Computed values

[r2SCAN] tetragonal Ga2Ni3V (P4/mmm): elastic constant (C11) = 230 GPa, elastic constant (C12) = 149 GPa, elastic constant (C13) = 172 GPa, elastic constant (C33) = 192 GPa, elastic constant (C44) = 119 GPa, elastic constant (C66) = 98.1 GPa
[r2SCAN] tetragonal Sn4Cu2NbHf (P4mm): reflectance (450 nm) = 53 %, reflectance (550 nm) = 57 %, reflectance (633 nm) = 56 %, reflectance (650 nm) = 57 %
[r2SCAN] trigonal BiSnAu4La2 (P-3m1), 119Sn Mössbauer parameters: isomer shift against CaSnO3 or SnO2 (Sn) = 1.93 mm/s, quadrupole splitting (Sn) = 0.84 mm/s, field gradient Vzz (Sn) = -10.2 ×10²¹ V/m², field gradient's asymmetry (Sn) = 0.00
[HSE06] orthorhombic UTl2Se2S2 (Immm): calculated least direct gap = 0.96 eV, calculated band gap with spin-orbit coupling = 0.46 eV, calculated least direct gap with spin-orbit coupling = 0.75 eV